We ran r2SCAN meta-GGA on Mo1 Nb3 Ti1 (Cm) and found that its ε_2 at 0.5 eV excluding the intraband (Drude) term is 176, its ε_2 at 0.75 eV excluding the intraband (Drude) term is 92, its ε_2 at 1 eV excluding the intraband (Drude) term is 49, its ε_2 at 1.25 eV excluding the intraband (Drude) term is 28, its ε_2 at 1.5 eV excluding the intraband (Drude) term is 23 and its ε_2 at 2 eV excluding the intraband (Drude) term is 22.